Q: What does DFT-HSE06 give for the (01-1) surface plane of Gd5Y11O24 (No. 1) (terminated by GdO3 over 2 Y, from the bulk band edges)?
A: The EA is 0.25 eV.

Q: What does r²SCAN+U give for the (100) surface plane of FeTiTaO6 (No. 102) (terminated by 3 O over FeTiTa, from the bulk band edges)?
A: The EA is 5.56 eV.

Q: What does DFT-HSE06 give for the (010) surface of PtP2O7 (P21/c) (ending in half a plane of Pt over O, from the bulk band edges)?
A: The EA is 5.20 eV.

Q: What does r²SCAN+rVV10 give for the (10-17) surface plane of SiAsSe3 (No. 148) (terminated by Se over Se (out of SiSe), Si (out of SiSe), Se, As and Se, from the bulk band edges)?
A: The EA is 4.08 eV.

Task: estimate the DFT-HSE06 result for the (001) surface plane of K3BAs2 (No. 15) (terminated by K over As, from the bulk band edges).
Answer: EA 0.51 eV

Q: What does DFT-r2SCAN give for the (011) surface of Ba2P2TeO9 (P-1) (ending in O over O and Te, from the bulk band edges)?
A: The EA is 2.47 eV.

Task: estimate the r²SCAN+U result for the (001) surface plane of Sc2V3O8 (No. 2) (terminated by Sc over 2 O, from the bulk band edges).
Answer: EA 1.08 eV

Task: estimate the r²SCAN+rVV10 result for the (110) surface plane of YMgScSe4 (No. 74) (terminated by half a layer of Mg over Se, from the bulk band edges).
Answer: EA 4.15 eV

Task: estimate the DFT-HSE06 result for the (110) surface plane of γ-TaON (terminated by O over N, from the bulk band edges).
Answer: EA 3.94 eV

Q: What does r²SCAN+U give for the (001) surface plane of low-temperature 4H-SrMnO3 (terminated by half a layer of SrO over O and Mn, from the bulk band edges)?
A: The EA is 3.69 eV.

Q: What does DFT-HSE06 give for the (101) surface of β-SnF2 (P212121) (ending in Sn over F, from the bulk band edges)?
A: The EA is 1.97 eV.

Task: estimate the DFT-HSE06 result for the (101) surface plane of scheelite CaWO4 (terminated by O over O, W and O, from the bulk band edges).
Answer: EA 4.72 eV

Task: estimate the DFT-HSE06 result for the (110) surface plane of ThTi2O6 (No. 15) (terminated by O over O and Ti, from the bulk band edges).
Answer: EA 3.74 eV

Task: estimate the DFT-r2SCAN result for the (001) surface plane of ordered ZnSn0.5Ge0.5N2 (No. 82) (terminated by Sn (out of ZnSn) over 2 N, from the bulk band edges).
Answer: EA 4.19 eV

Task: estimate the DFT-r2SCAN result for the (10-1) surface of SrCaSiO4 (P21/m) (ending in Ca over O, from the bulk band edges).
Answer: EA -0.92 eV

Task: estimate the r²SCAN+rVV10 result for the (10-11) surface of InGeTe3 (P-31m) (ending in Te over In, from the bulk band edges).
Answer: EA 4.71 eV

Task: estimate the DFT-r2SCAN result for the (130) surface of SrYCuSe2S (Cmcm) (ending in Cu over SrS, from the bulk band edges).
Answer: EA 2.91 eV

Q: What does DFT-HSE06 give for the (001) surface plane of Rb4P21I (No. 63) (terminated by half a layer of Rb over 2 P, from the bulk band edges)?
A: The EA is 2.83 eV.

Task: estimate the DFT-HSE06 result for the (001) surface plane of α-FeP4 (terminated by P over 2 P and P, from the bulk band edges).
Answer: EA 3.72 eV

Task: estimate the DFT-r2SCAN result for the (11-20) surface plane of benitoite-type BaSnSi3O9 (terminated by half a layer of Si2O4 over O, from the bulk band edges).
Answer: EA 3.37 eV

Task: estimate the r²SCAN+U result for the (111) surface of Y2FeCrO6 (P21/c) (ending in O over 3 O, from the bulk band edges).
Answer: EA 3.91 eV

Task: estimate the DFT-r2SCAN result for the (010) surface plane of ordered Mg0.125Zn0.875O (No. 8) (terminated by Zn4O4 over MgZn3O4, from the bulk band edges).
Answer: EA 4.78 eV

Q: What does DFT-HSE06 give for the (103) surface of LiErO2 (I41/amd) (ending in Li over O and O, from the bulk band edges) (remark: 4f levels left out)?
A: The EA is 0.30 eV.

Task: estimate the r²SCAN+rVV10 result for the (10-11) surface plane of antarcticite (CaCl2·6H2O) (terminated by H over HO2, from the bulk band edges).
Answer: EA 2.00 eV

Task: estimate the r²SCAN+U result for the (001) surface plane of SrCaCo(PO4)2 (No. 2) (terminated by Co over O, from the bulk band edges).
Answer: EA 1.96 eV

Q: What does DFT-HSE06 give for the (001) surface plane of C4H6MnO6 (No. 19) (terminated by H (out of H3O2) over H2O2 (out of H3O2) and MnO, from the bulk band edges)?
A: The EA is 0.88 eV.

Task: estimate the DFT-HSE06 result for the (010) surface of Sc2TeS2 (Immm) (ending in Sc2TeS2 over Sc2TeS2, from the bulk band edges).
Answer: EA 4.15 eV

Q: What does DFT-r2SCAN give for the (10-11) surface plane of Ce3AlTiS7 (No. 173) (terminated by half a layer of S over Ce and Ti, from the bulk band edges)?
A: The EA is 3.61 eV.

Task: estimate the DFT-HSE06 result for the (011) surface plane of NiPS3 (No. 12) (terminated by S over S, NiP and S, from the bulk band edges).
Answer: EA 3.85 eV

Task: estimate the DFT-HSE06 result for the (101) surface plane of Np(P2S6)2 (No. 88) (terminated by 2 S over S and P, from the bulk band edges).
Answer: EA 5.02 eV

Q: What does DFT-HSE06 give for the (100) surface plane of CsLaP4O12 (No. 4) (terminated by O over half a layer of O and PO, from the bulk band edges)?
A: The EA is 2.11 eV.

Q: What does r²SCAN+rVV10 give for the (010) surface plane of C12H8Cl2FeN4 (No. 14) (terminated by N over H, CH, N and C, from the bulk band edges)?
A: The EA is 4.11 eV.